DFT results

Q: What does r2SCAN+rVV10 give for a WSe2/MoSe2/WSe2 sandwich structure in the AbA/BcB/CbC configuration (bottom/middle/top) (registry given bottom first, anions in caps, strained to a shared lattice constant a) (remark: not checked against measurements)?
A: The share of the conduction band minimum on layer 2 from the bottom is 100 % and the share of the conduction band minimum on layer 3 from the bottom is 0.00 %.

Task: estimate the rev-vdW-DF2 with spin-orbit coupling result for a stack of MoS2, MoS2 and WS2 (bottom to top) in AbA BcB CaC stacking (registry given bottom first, anions in caps, strained to a shared lattice constant a) (remark: not checked against measurements).
Answer: share of the conduction band minimum on layer 2 from the bottom 43 % and share of the conduction band minimum on layer 3 from the bottom 7 %

Task: estimate the HSE06 on r2SCAN+rVV10 geometries result for a 3-layer stack of GaS in AbbA BccB CbbC stacking (stacking listed bottom to top, anions in uppercase) (remark: not checked against measurements).
Answer: share of the conduction band minimum on layer 2 from the bottom 54 % and share of the conduction band minimum on layer 3 from the bottom 31 %

Task: estimate the HSE06 on r2SCAN+rVV10 geometries result for 3L WSe2 (AbA CaC AbA) (stacking listed bottom to top, anions in uppercase) (remark: not checked against measurements).
Answer: share of the conduction band minimum on layer 2 from the bottom 54 % and share of the conduction band minimum on layer 3 from the bottom 23 %

Task: estimate the HSE06 on r2SCAN+rVV10 geometries result for a stack of α-In2Se3-type In2S3 (fourfold side down), α-In2Se3-type In2S3 (fourfold side up) and α-In2Se3-type In2S3 (fourfold side up) (bottom to top) in AbBcA BaCcB CbAaC stacking (stacking listed bottom to top, anions in uppercase) (remark: not checked against measurements).
Answer: share of the conduction band minimum on layer 2 from the bottom 3 % and share of the conduction band minimum on layer 3 from the bottom 97 %